Calculated properties

Within DFT-r2SCAN, an O atom (bonded to 1 In, 1 Ga and 1 Zn; to 2 In, 1 Ga and 1 Zn without the defect; 1.54 Å from the defect) at an O vacancy holding one H (charge +1; as H on metal; the missing O was bonded to 1 In and 2 Zn; nearest metals Zn at 1.5 Å, Zn at 1.6 Å, In at 2.5 Å, Ga at 2.9 Å and Zn at 3.4 Å) in amorphous InGaZnO4 of low density (5.53 g/cm³) (remark: not checked against measurements; a learned potential made the glass; without the cell's charged background, about 0.2 eV higher per unit of positive charge; with the core hole its sign may differ) is found to have an initial-state O 1s binding-energy shift (relative to its element's mean in the defect-free film) of -0.22 eV and an initial-state O 1s binding-energy shift (relative to the same atom without the defect) of -0.11 eV.